DFT results

We ran HSE06 hybrid DFT on an interstitial C atom in zeta-niobium(V) oxide (remark: a lower state may be missing; this method missed its lab check on levels) and found that its zero-phonon line (ZPL) for hole capture at q = +3 is 3.40 eV, its Franck-Condon shift dFC for capture of a hole by a center of charge +3 is 1.04 eV, its mean phonon energy of the q → q + 1 hole-capture transition with q = +3 is 89 meV, its lower bound to the Huang-Rhys S factor for hole capture at a centre in charge state +3 is 11.7, its classical barrier for nonradiative hole capture in charge state +3 is 1.33 eV and its PL band maximum ħω_max for radiative capture of a VBM hole in charge state +3 is 2.35 eV. When La at the Si position in zinc-blende Ge₀.₅Si₀.₅ (F4̄3m) is calculated with r2SCAN with HSE06 band edges (remark: not converged with the cell's size; a charge may not be stable; this method missed its lab check on levels), the zero-phonon line (ZPL) for hole capture at q = -1 is 0.60 eV. We ran r2SCAN with HSE06 band edges on Ge at the La position in cubic lanthana (Ia3̄) (at the 8a Wyckoff position with 6 O nearest neighbours, average distance 2.45 Å) (remark: this method missed its lab check on levels) and found that its zero-phonon transition energy for electron capture by the q = 0 defect is 2.48 eV, its relaxation energy E_rel (electron capture, initial charge 0) is 1.19 eV, its mean phonon energy ħω for electron capture at q = 0 is 59 meV, its lower bound on the HR factor for electron capture at charge 0 is 20.3, its classical energy barrier to non-radiative electron capture by the defect in charge state 0 is 0.35 eV and its FWHM at 300 K of the luminescence from electron capture by a centre of charge 0 is 0.69 eV. When La on Mo's site in 2H-MoSe2 (P63/mmc) is calculated with r2SCAN+rVV10 with HSE06 band edges (remark: the carriers may be the host's own; not converged with the cell's size; this method missed its lab check on levels), the zero-phonon transition energy for electron capture by the q = 0 defect is 0.96 eV, the relaxation energy E_rel (electron capture, initial charge 0) is 0.04 eV and the FWHM at 300 K of the luminescence from electron capture by a centre of charge 0 is 0.10 eV. We ran r2SCAN+rVV10 with HSE06 band edges on Si at the B position in hexagonal boron nitride (remark: a charge may not be stable; this method missed its lab check on levels) and found that its zero-phonon line (ZPL) for hole capture at q = 0 is 3.56 eV, its Franck-Condon shift dFC for capture of a hole by a center of charge 0 is 1.81 eV, its mean phonon energy of the q → q + 1 hole-capture transition with q = 0 is 58 meV, its lower bound to the Huang-Rhys S factor for hole capture at a centre in charge state 0 is 31.1, its classical barrier for nonradiative hole capture in charge state 0 is 0.42 eV and its PL FWHM (300 K, hole capture, initial charge 0) is 0.85 eV. We ran DD-RSH-CAM on Ti on Zr's site in ZrSiO4 (I41/amd) (remark: this method missed its lab check on levels) and found that its zero-phonon line (ZPL) for hole capture at q = -1 is 4.06 eV, its Franck-Condon shift dFC for capture of a hole by a center of charge -1 is 1.05 eV, its mean phonon energy of the q → q + 1 hole-capture transition with q = -1 is 87 meV, its lower bound to the Huang-Rhys S factor for hole capture at a centre in charge state -1 is 12.2, its classical barrier for nonradiative hole capture in charge state -1 is 2.15 eV and its PL band maximum ħω_max for radiative capture of a VBM hole in charge state -1 is 3.01 eV. We ran r2SCAN with HSE06 band edges + a polaron self-interaction correction on B on Hf's site in HfZrO4 (P-1) (an ordered alloy) (remark: this method missed its lab check on levels) and found that its zero-phonon transition energy for electron capture by the q = 0 defect is 4.27 eV, its relaxation energy E_rel (electron capture, initial charge 0) is 1.27 eV, its mean phonon energy ħω for electron capture at q = 0 is 61 meV, its lower bound on the HR factor for electron capture at charge 0 is 20.8, its classical energy barrier to non-radiative electron capture by the defect in charge state 0 is 1.77 eV and its FWHM at 300 K of the luminescence from electron capture by a centre of charge 0 is 0.72 eV. We ran HSE06 hybrid DFT on Ru at the Ga position in zinc-blende gallium antimonide (remark: an unsure finite-size correction) and found that its zero-phonon transition energy for electron capture by the q = +1 defect is 0.71 eV.